Simulation summary

Calculations on the H–He pair (neutral atoms, isolated) (zero of energy at infinitely separated atoms, lowest electronic state obtained) with scalar-relativistic Hartree-Fock (remark: not checked against measurements) yield an interaction energy (0.25 Å apart) of 39.13 eV, an interaction energy (0.3 Å apart) of 26.81 eV, an interaction energy (0.35 Å apart) of 19.29 eV, an interaction energy (0.4 Å apart) of 14.53 eV, an interaction energy (0.45 Å apart) of 11.41 eV and an interaction energy (0.5 Å apart) of 9.276 eV.
With scalar-relativistic CCSD(T), we obtain for an isolated pair of neutral Cr and Ir atoms (lowest electronic state found, head-on collision, by centre-of-mass energy) (remark: not checked against measurements; lacks spin-orbit coupling, which matters here) a distance of closest approach (at 1 eV) of 1.641 Å, a distance of closest approach (at 3 eV) of 1.572 Å, a distance of closest approach (at 10 eV) of 1.441 Å, a distance of closest approach (at 30 eV) of 1.274 Å and a distance of closest approach (at 100 eV) of 1.058 Å.
Calculations on the gas-phase dissociative ionization e⁻ + SiF3(NHtBu) → SiF2(NHtBu)⁺ + F + 2 e⁻ with B2GP-PLYP-D3(BJ)//ωB97X-D3(BJ) (remark: not checked against measurements) yield a thermochemical threshold energy at 0 K of 13.95 eV.
Calculations on interstitial nitrogen in Ru (ruthenium) in P63/mmc, no. 194 (most stable position, N coordination: 6 Ru, N source: N2(g)) with RPBE on rescaled r2SCAN geometries (remark: the same calculation in r2SCAN missed its lab check on heats of solution) yield a solution energy (without zero-point energy) of 2.11 eV and a solution energy (with zero-point energy from r2SCAN) of 2.13 eV.
With ωB97X-D3(BJ), we obtain for gaseous TaO(NH2) (name: amidooxotantalum) a zero-point energy of 0.755 eV, a lowest harmonic wavenumber of 206 cm-1 and a highest harmonic wavenumber of 3675 cm-1.
Calculations on a substitutional scandium impurity at the gallium site adjacent to a missing nitrogen atom in GaN (gallium nitride) (N↑ − N↓ equivalent to 0 μB at q = +3 and 1 μB at q = +2, higher-lying local minimum at q = +2) with HSE06 hybrid DFT (remark: the pair isn't bound at some charges; one vibration describes it poorly; such values missed their lab check) yield a Huang Rhys factor (charge +3, from the geometry of charge +2) of 32, an effective phonon energy (charge +3, along the +3/+2 configuration coordinate) of 27 meV, a Huang Rhys factor (charge +2, from the geometry of charge +3) of 44, an effective phonon energy (charge +2, along the +3/+2 configuration coordinate) of 22 meV and an emission width at 0 K (electron capture at charge +3) of 0.34 eV.
With PBEsol + Boltzmann transport with a constant relaxation time, we obtain for SrCu2Sb2 in P4/nmm (r2SCAN structure) (remark: the same calculation in r2SCAN missed its lab check on Hall coefficients for a constant mean free path; so anisotropic that a polycrystal's value can lie far from the mean) an ordinary weak-field Hall coefficient at 295 K (negative if electron-like) (field along a) of 6.35 ×10⁻¹⁰ m³/C, an ordinary weak-field Hall coefficient at 295 K (negative if electron-like) (field along c) of 1.40 ×10⁻¹⁰ m³/C and an ordinary weak-field Hall coefficient at 295 K (negative if electron-like) (averaged over directions) of 4.70 ×10⁻¹⁰ m³/C.
With r2SCAN ΔSCF on r2SCAN+rVV10 geometries, we obtain for a C atom (in C6H16HfN2; bonded to 2 H, N and C; one of 2 alike) of the adsorbed product of the step O-H* + O-Hf(NEtMe)3* → (O)2Hf(NEtMe)2* + HNEtMe (earlier: Hf(NEtMe)4 binds at O-H and loses NEtMe as HNEtMe) on (101) face of alpha-cristobalite SiO2 carrying 4.9 hydroxyls per square nanometre as single silanols (surface coverage 0.61 nm⁻²) (remark: not checked against measurements; the product may have lower forms) a core-level C 1s binding-energy shift (relative to C bonded to 2 H, N and C in gaseous Hf(NEtMe)4) of 0.33 eV, an initial-state part of the C 1s shift (relative to C bonded to 2 H, N and C in gaseous Hf(NEtMe)4) of 0.75 eV and a final-state (screening) part of the C 1s shift (relative to C bonded to 2 H, N and C in gaseous Hf(NEtMe)4) of -0.42 eV.